Simulation summary

crystal & space group & functional & calculated band gap with spin-orbit coupling [eV] \\
\hline
Cm$_6$HfO$_{12}$ & No. 148 & r2SCAN & 0.00 \\